## lanthanum orthotantalate (LaTaO4) in P2_1
HSEsol results
calculated band gap: 4.9 eV

## In4HgMgSe8 in F-43m
HSE06 results
calculated band gap: 0.9 eV

## (C3AsN3F8)3(C3AsN3IF7) in P1
rev-vdW-DF2 results
calculated band gap: 2.7 eV

## ThSrSb in P4/nmm
r²SCAN+rVV10 results
calculated band gap: 0.0 eV

## Sn9As6OS2 in P1
r²SCAN results
calculated band gap: 0.0 eV

## Ca17HgSb6B6O18 in P31m
r²SCANh results
calculated band gap: 1.8 eV

## alpha-PbO2-type GeO2 in Pbcn
r²SCANh results
calculated band gap: 3.9 eV
experiment: GeO2 (rutile, P42/mnm): band gap 4.68 eV

## ZnCd3S4 in P-43m
DD-r²SCANH with spin-orbit coupling results
calculated band gap: 2.8 eV